Calculated properties

[HSE06 ΔSCF on r²SCAN+rVV10 geometries] pristine (001) facet of m-HfO2, C atom (in C4H10AlO; bonded to 3 H and C; one of 2 alike) of reacted AlMe2(OiPr) (split into C4H10AlO (on Hf and O) and CH3 (on Hf)), at a coverage of 0.95/nm² (remark: not checked against measurements; the surface is metastable, as it has a lower form; other products may be lower): core-level C 1s binding-energy shift (relative to C bonded to 3 H and C in gaseous AlMe2(OiPr)) = 0.01 eV
[HSE06] α-quartz SiO2, F–Al defect pair (F_O–Al_Si), most favourable atomic arrangement for each defect charge (remark: the pair may not be bound; not checked against measurements): slope of the formation energy with tensile biaxial strain in the (001) plane (charge -2, Fermi level at the valence band top) = -53 meV/%, slope of the formation energy with tensile strain under uniaxial stress along [100] (charge -2, Fermi level at the valence band top, minimum over orientations) = -55 meV/%, slope of the formation energy with tensile strain under uniaxial stress along [100] (charge -2, Fermi level at the valence band top, maximum over orientations) = 2 meV/%